Within PW6B95-D3(BJ)//ωB97X-D3(BJ), the gas-phase ligand exchange Ni(CH2CHCH2)Cp + Al(CH3)2Cl → NiCpCl + Al(CH2CHCH2)(CH3)2 (remark: not checked against measurements) is found to have a ΔH of reaction at 298 K of 77.6 kJ/mol.

the gas-phase dissociative electron attachment e⁻ + MoPhF5 → MoPhF4 + F⁻ was studied in r²SCAN-D4//ωB97X-D3(BJ) (remark: not checked against measurements), where its thermochemical threshold E$_{th}$(0 K) equals 0.17 eV.

Within r²SCAN+rVV10, polar orthorhombic (Pca21) Hf$_{0.25}$Zr$_{0.75}$O$_{2}$ with Ce on 6.25% of the cation sites (fully relaxed, single Zr$_{23}$Hf$_{7}$Ce$_{2}$O$_{64}$ SQS) is found to have a volume/cation of 34.19 Å^3 and a mean displacement of the anions along the polar axis from the cubic fluorite positions of 0.280 Å.

Within ωB97M-V//ωB97X-D3(BJ), the gas-phase dissociative ionization e⁻ + Pt(CO)2(SMe2) → Pt(CO)2⁺ + Me2S + 2 e⁻ (remark: not checked against measurements; far from the other functionals) is found to have a thermochemical threshold E$_{th}$(0 K) of 9.44 eV.

Within rev-vdW-DF2, a CCCHCC surface species on ScSi(010) with Sc and Si in the topmost layer (axis lengths c < a < b) is found to have a nearest-neighbour C_ads–Si_surf distance of 1.95 Å, a nearest-neighbour C_ads–Sc_surf distance of 2.18 Å, a largest C-C bond length inside the adsorbate of 1.41 Å and an adsorbate C–H bond length of 1.10 Å.

The solute Ru on the (111) surface of Cu [Fm-3m] (unreconstructed, with the A step (close-packed, with a square microfacet), on the vicinal (557) surface with terraces 12.4 Å wide, one Ru per 7.6 Å of step, with Ru as an adatom on the terrace, in an fcc hollow) was studied in RPBE on rescaled PBEsol geometries, where its μ(Ru) equals 2.2 μB.

Within harmonic transition-state theory on rev-vdW-DF2, the reaction AlH(CH3)2I* + TiI3* → Al(CH3)2I* + TiHI3* on the Al-terminated Al3Ti(110) surface (remark: this method missed its lab check on barriers; an adsorbate has partly split; the saddle is only one stage's, and another may be higher; the barrier may be far too high, as the path may not begin at the reactant's lowest pose; DFT didn't follow the whole path) is found to have a log10 of the reverse rate constant in s⁻¹ at 300 °C, per site at unit coverages of 6.7.

An O atom (bonded to 1 In and 2 Ga; 3.25 Å from the defect) at an O vacancy holding one H (charge -1; as H on metal; the missing O was bonded to 2 In and 1 Zn; nearest metals In at 1.9 Å, Zn at 2.2 Å, In at 2.2 Å, Ga at 3.3 Å and Ga at 3.6 Å) in InGaZnO$_{4}$ in the amorphous state was studied in HSE06 on r²SCAN geometries (remark: such values missed their lab check; a learned potential made the glass; it may ionize in a larger cell; metals trap two of the electrons, and in HSE06 such forms are almost never as stable as charge +1; includes a lasting rearrangement of the glass), where its oxygen-17 quadrupolar coupling C_Q equals 5.23 MHz.

the gas-phase reaction Zn(NMe2)2 → Zn(NMe2) + NMe2 was studied in ωB97M-V//PBE0-D3(BJ) (remark: not checked against measurements), where its enthalpy of bond dissociation at 298 K equals 289.2 kJ/mol, its ΔG$_{rxn}$ at 298 K and 1 bar equals 233 kJ/mol, its ΔG$_{rxn}$ at 500 K and 1 bar equals 191 kJ/mol and its ΔG$_{rxn}$ at 700 K and 1 bar equals 150 kJ/mol.

the gas-phase dissociative ionization e⁻ + HfCp2Br2 → HfCp2Br + Br⁺ + 2 e⁻ was studied in ωB97M-V//ωB97X-D3(BJ) (remark: not checked against measurements), where its thermochemical threshold E$_{th}$(0 K) equals 15.61 eV.

Within HSE, a vacancy of C in 4H-SiC [P63mc] (on the quasi-cubic site of C, net spin 1 μB at charge +1 and 0 μB at charge 0, in a metastable form at charge 0) is found to have a charge-state transition level (+1/0) referenced to the VBM of 1.75 eV and a charge-state transition level (+1/0) under the CBM of 1.39 eV.

The etch step *NH2 + *NH → *N + NH3(g) (NH3 forming from NH2 and a neighbouring NH; once the site has reacted with 3 HCl) on bare TiN(100) (1.16 nm² cell) was studied in r²SCAN+rVV10 (remark: not checked against measurements; a higher saddle may lie on the way; its electronic state is in doubt; the initial surface may have a lower form; the saddle covers only a later part of the step), where its ΔE‡ relative to the initial state equals 0.22 eV and its highest overall barrier between any state and a later state, with the desorption step counted equals 1.35 eV.

An O atom (bonded to 3 In and 1 Zn; 3.68 Å from the defect) at an O vacancy holding one H (charge +1; as H on metal; the missing O was bonded to 2 In, 1 Ga and 1 Zn; nearest metals Ga at 2.0 Å, Zn at 2.2 Å, In at 2.4 Å, In at 2.6 Å and In at 2.8 Å) in amorphous In-Ga-Zn oxide (In:Ga:Zn = 4:1:1) was studied in HSE06 on r²SCAN geometries (remark: such values missed their lab check; a learned potential made the glass), where its oxygen-17 quadrupolar coupling C_Q equals 1.29 MHz.

The reaction O-H* + BMe3 → O-BMe2* + CH4 (first ligand exchange) on α-cristobalite SiO2(101) with 4.9 single silanols per nm² (1.63 nm² cell) was studied in r²SCAN+rVV10, where its vacuum-referenced highest occupied level of the unreacted slab equals -8.31 eV, its position of the initial slab's lowest empty electronic state relative to E$_{vac}$ equals -1.59 eV and its surface-normal dipole of the simulation cell at the TS minus that of the surface before reaction (positive outwards) equals 0.14 e Å.

Within r²SCAN on HSE06 geometries, a Pt substitutional in silicon-I (charge -1, spin 1/2, about C1 symmetry, nucleus: Si with 4 Si at 2.35 to 2.36 Å, 5.97 Å from the atom with the most spin, mean of 2 alike) (remark: not the lowest state that a search found; the ground state is unsure; the isotropic part lacks core polarization) is found to have an isotropic hyperfine constant a(²⁹Si) of -36.7 MHz and a ²⁹Si anisotropic HFCC A$_{aniso}$ (A∥ = A$_{iso}$ + 2A_aniso) of -4.08 MHz.

Within PBE0-D3(BJ)//ωB97X-D3(BJ), dissociative ionization of gas-phase IrH$_{2}$F$_{2}$ by electron impact to give IrHF$_{2}$⁺ + H + 2e⁻ (remark: not checked against measurements) is found to have a thermochemical threshold E$_{th}$(0 K) of 12.78 eV.